DFT results

optB88-vdW//rev-vdW-DF2 gives Al(N(CH3)2)3 adsorbed on Al/Ni-terminated NiAl(110) precovered with 21.9 Ni per nm² (in-plane cell area 1.64 nm²) (remark: the same calculation in rev-vdW-DF2 missed its lab check on clean surfaces; the program warned about an electronic state) a binding energy to the surface (negative if bound) of -3.68 eV and a change in E_ads with respect to the pristine surface (positive = less strongly bound) of -0.99 eV.
rev-vdW-DF2 predicts that Ir(Me-amd)(CO)2 adsorbed on Ir(111) precovered with 23.0 B per nm² (1.61 nm² cell, Me-amd: N,N'-dimethylacetamidinate) (remark: this method missed its lab check on clean surfaces; the layer has a lower arrangement that the search missed; the search may have missed a lower arrangement of the layer) has a binding energy to the surface (negative if bound) of -3.14 eV.
ωB97M-V//r2SCAN+rVV10 predicts that O2 adsorbed on fluorinated α-Al2O3(1-102), with 8.2 terminal F and 8.2 bridging F per nm² (coverage 0.82 per nm², intact) (remark: not checked against measurements; the surface is metastable, as it has a lower form) has a ΔE_ads (negative means binding) of -0.12 eV.
optB88-vdW//rev-vdW-DF2 predicts that atomic Cl adsorbed on Si-terminated tetragonal WSi2(112) precovered with 12.9 O per nm² (1.24 nm² cell) (remark: the same calculation in rev-vdW-DF2 missed its lab check on clean surfaces; the surface itself rearranges; may include a further rebuilding of the surface) has a binding energy to the surface (negative if bound) of -3.75 eV and a change in E_ads with respect to the pristine surface (positive = less strongly bound) of 0.05 eV.
ωB97M-V//r2SCAN+rVV10 predicts that ZrCl4 on the P-dimer-terminated InP(100)-(2×2) surface with one H on each dimer (adsorbed without dissociation, 0.72/nm²) (remark: not checked against measurements) has a ΔE_ads (negative means binding) of -1.40 eV.
r2SCAN+rVV10 gives trifluoroacetylacetone (enol) adsorbed on bare C54-TiSi2(001) (adsorbed without dissociation, 0.64/nm²) (remark: not checked against measurements; the thin slab distorts; the surface is metastable, as it has a lower form) a ΔE_ads (negative means binding) of -3.04 eV.
optB88-vdW//rev-vdW-DF2 gives CH2CCHC(CH2)OH adsorbed on the NiSi (010) facet terminated by nickel and silicon (b axis shortest, c axis longest) (remark: the same calculation in rev-vdW-DF2 missed its lab check) a binding energy to the surface (negative if bound) of -3.39 eV and a formation energy relative to CH4(g), H2O(g) and H2(g) of 4.27 eV.
r2SCAN+rVV10//rev-vdW-DF2 gives the SiHCl3 adsorbate on the silicon-terminated (111) face of NiSi2 already covered by 15.6 additional silicon atoms per square nanometer (in-plane cell area 1.15 nm²) (remark: the same calculation in rev-vdW-DF2 missed its lab check on clean surfaces) a binding energy to the surface (negative if bound) of -0.36 eV and a change in E_ads with respect to the pristine surface (positive = less strongly bound) of 0.05 eV.
r2SCAN+rVV10//rev-vdW-DF2 gives HCHO adsorbed on the Rh(111) surface with 1.9 preadsorbed acetylacetonate ligands per nm² (1.57 nm² cell, acac: acetylacetonate) (remark: the same calculation in rev-vdW-DF2 missed its lab check on clean surfaces; the slab's lower magnetic state isn't used) a binding energy to the surface (negative if bound) of -1.36 eV.
optB88-vdW//rev-vdW-DF2 predicts that HI adsorbed on Al-terminated γ-TiAl(110) precovered with 7.3 I per nm² (1.37 nm² cell) (remark: the same calculation in rev-vdW-DF2 missed its lab check on clean surfaces; the surface itself rearranges; the layer rearranges into a lower form than its reference; the layer has a lower arrangement that the search missed; the search may have missed a lower arrangement of the layer; may include a further rebuilding of the surface) has a binding energy to the surface (negative if bound) of -0.38 eV and a change in E_ads with respect to the pristine surface (positive = less strongly bound) of -0.05 eV.
r2SCAN+rVV10//rev-vdW-DF2 predicts that H2O adsorbed on Br-precovered Mo(321) with 6.3 Br atoms per nm² (in-plane cell area 1.11 nm²) (remark: the same calculation in rev-vdW-DF2 missed its lab check on clean surfaces) has a binding energy to the surface (negative if bound) of -0.74 eV and a change in E_ads with respect to the pristine surface (positive = less strongly bound) of 0.24 eV.
optB88-vdW//rev-vdW-DF2 predicts that H2/Al-terminated Al3Ti(110) with an I precoverage of 6.4 nm⁻² (in-plane cell area 1.4 nm²) (remark: the same calculation in rev-vdW-DF2 missed its lab check on clean surfaces; the layer has a lower arrangement that the search missed) has a binding energy to the surface (negative if bound) of -0.07 eV and a change in E_ads with respect to the pristine surface (positive = less strongly bound) of -0.01 eV.
RPBE-D3//r2SCAN+rVV10 gives Ti(NMe2)4 adsorbed on fluorinated bixbyite In2O3(111), with 3.4 bridging F per nm² (adsorbed without dissociation, 0.56/nm²) (remark: not checked against measurements; a bond of the surface opens) a ΔE_ads (negative means binding) of -1.98 eV.
optB88-vdW//rev-vdW-DF2 gives the SiHCl3 adsorbate on the silicon-terminated (10-12) face of TaSi2 already covered by 7.9 additional silicon atoms per square nanometer (in-plane cell area 1.53 nm²) (remark: the same calculation in rev-vdW-DF2 missed its lab check on clean surfaces) a binding energy to the surface (negative if bound) of -0.60 eV.
r2SCAN+rVV10//rev-vdW-DF2 gives CH3 on Al/Rh-terminated RhAl(110) with 3.0 preadsorbed CH2CHCH2 per nm² (in-plane cell area 1.01 nm²) (remark: the same calculation in rev-vdW-DF2 missed its lab check on clean surfaces) a binding energy to the surface (negative if bound) of -1.73 eV and a change in E_ads with respect to the pristine surface (positive = less strongly bound) of 0.17 eV.
RPBE//rev-vdW-DF2 predicts that CoCl2 adsorbed on Co/Si-terminated CoSi(100) precovered with 5.1 I per nm² (1.17 nm² cell) (remark: the same calculation in rev-vdW-DF2 missed its lab check on clean surfaces; the layer rearranges into a higher form than its reference, and a lower one may exist; the search may have missed a lower arrangement of the layer) has a binding energy to the surface (negative if bound) of -0.23 eV and a change in E_ads with respect to the pristine surface (positive = less strongly bound) of 2.38 eV.
RPBE//rev-vdW-DF2 predicts that SiHCl3 adsorbed on Si-terminated tetragonal MoSi2(112) precovered with 4.0 PF3 per nm² (in-plane cell area 1.24 nm²) (remark: the same calculation in rev-vdW-DF2 missed its lab check on clean surfaces; an adsorbed state may be short-lived; the layer has a lower arrangement that the search missed; the search may have missed a lower arrangement of the layer) has a binding energy to the surface (negative if bound) of 0.56 eV and a change in E_ads with respect to the pristine surface (positive = less strongly bound) of 0.33 eV.
rev-vdW-DF2//r2SCAN+rVV10 gives iPrOH adsorbed on amorphous HfO2 with 6.7 F per nm² (adsorbed without dissociation, 0.84/nm²) (remark: not checked against measurements; one small patch, and a learned potential made the glass; the surface is metastable, as it has a lower form; a bond of the surface opens) a ΔE_ads (negative means binding) of -1.45 eV.
optB88-vdW//rev-vdW-DF2 gives adsorbed HCOOH on Ru(10-15) (cyclopentadienyl precoverage 1.8 nm⁻²) (in-plane cell area 1.69 nm²) (remark: the same calculation in rev-vdW-DF2 missed its lab check on clean surfaces) a binding energy to the surface (negative if bound) of -1.22 eV.
RPBE//rev-vdW-DF2 gives Si2Cl6 adsorbed on Si-terminated IrSi(011) (axes b < a < c) precovered with 3.8 PF3 per nm² (in-plane cell area 1.57 nm²) (remark: the same calculation in rev-vdW-DF2 missed its lab check on clean surfaces) a binding energy to the surface (negative if bound) of 0.40 eV and a change in E_ads with respect to the pristine surface (positive = less strongly bound) of 0.00 eV.
RPBE-D3//r2SCAN+rVV10 predicts that SF6 on the fluorinated rutile SnO2(110) surface carrying 4.7 terminal and 4.7 bridging F atoms per nm² (adsorbed without dissociation, 0.78/nm²) (remark: not checked against measurements; depends on the slab's thickness) has a ΔE_ads (negative means binding) of -0.17 eV.
ωB97M-V//r2SCAN+rVV10 predicts that CoCp2 adsorbed on bare GaAs(110) (coverage 0.74 per nm², intact) (remark: the same calculation in r2SCAN+rVV10 missed its lab check) has a ΔE_ads (negative means binding) of -0.89 eV.
ωB97M-V//r2SCAN+rVV10 predicts that EtOH adsorbed on AlN(0001), with OH on three in four of the top Al atoms and H2O on the rest (adsorbed without dissociation, 1.00/nm²) (remark: not checked against measurements; the slab has an unscreened polarization field; the surface is metastable, as it has a lower form) has a ΔE_ads (negative means binding) of -0.72 eV.
optB88-vdW//rev-vdW-DF2 gives Al(C2H5)2(EtCp) adsorbed on Al/Ru-terminated RuAl(110) (remark: the same calculation in rev-vdW-DF2 missed its lab check; an adsorbate's ring lies on the surface, and has nearly left its metal) a binding energy to the surface (negative if bound) of -3.07 eV and a ΔEf (vs. Al(s), CH4(g), H2(g)) of 6.43 eV.
RPBE gives N2 adsorbed on the clean Ni(111) surface (adsorbed without dissociation, 1.20/nm²) (remark: the same calculation in r2SCAN+rVV10 missed its lab check) a ΔE_ads (negative means binding) of -0.14 eV.
HSE06-D3//r2SCAN+rVV10 gives EtNH2 adsorbed on Si(111), with one H on each top Si atom (adsorbed without dissociation, 0.87/nm²) (remark: not checked against measurements) a ΔE_ads (negative means binding) of -0.28 eV.
RPBE-D3//r2SCAN+rVV10 predicts that O3 adsorbed on zb-ZnS(110) with one H2S per top-layer Zn, 1/3 dissociated into SH and H (adsorbed without dissociation, 0.82/nm²) (remark: not checked against measurements; at best metastable, as a reacted form is lower in r2SCAN+rVV10) has a ΔE_ads (negative means binding) of -0.33 eV.
HSE06-D3//r2SCAN+rVV10 predicts that O2 adsorbed on GaN(0001), with H on three in four of the top Ga atoms (coverage 0.95 per nm², intact) (remark: not checked against measurements; the slab has an unscreened polarization field; at best metastable, as a reacted form is lower in r2SCAN+rVV10) has a ΔE_ads (negative means binding) of -0.23 eV.
RPBE//rev-vdW-DF2 predicts that Al(CH3CH(CH2)CH3)F2 adsorbed on Al-terminated D023-ZrAl3(110) (remark: the same calculation in rev-vdW-DF2 missed its lab check) has a binding energy to the surface (negative if bound) of -1.26 eV and an energy of formation from Al(s), CH4(g), HF(g) and H2(g) of -0.66 eV.
RPBE-D3//r2SCAN+rVV10 gives EtSH adsorbed on fluorinated rutile GeO2(110), with 5.6 terminal F and 5.6 bridging F per nm² (coverage 0.93 per nm², intact) (remark: not checked against measurements; the gap nearly closes, so it's sensitive to the cell and method; depends on the slab's thickness) a ΔE_ads (negative means binding) of -0.53 eV.
HSE06-D3//r2SCAN+rVV10 gives ZrCp(NMe2)3 adsorbed on bare hexagonal La2O3(0001) (adsorbed without dissociation, 0.83/nm²) (remark: not checked against measurements) a ΔE_ads (negative means binding) of -2.84 eV.
optB88-vdW//rev-vdW-DF2 predicts that Si2H6 adsorbed on Si-terminated NbSi2(10-12) precovered with 16.3 F per nm² (1.53 nm² cell) (remark: the same calculation in rev-vdW-DF2 missed its lab check on clean surfaces; the surface itself rearranges; it may split as it lands; the layer has a lower arrangement that the search missed; may include a further rebuilding of the surface) has a binding energy to the surface (negative if bound) of -0.45 eV.